Simulation summary

1. amorphous Al2O3 between Ru(0001) electrodes, model's 2 Ru atoms bonded to eight Ru and one O in the electrode in a stack: PBEsol on r²SCAN geometries (remark: atoms' shifts narrowly missed their lab check; one small model of the interface; the stack has a lower, rebuilt form) mean ΔE_B(Ru 3d) (initial state, relative to the electrode-interior mean) -0.10 eV, minimum initial-state contribution to the Ru 3d binding-energy shift, measured from the mean line inside the electrode -0.18 eV, highest ruthenium 3d core-level binding-energy shift (initial state) from the average over the interior of the electrode -0.03 eV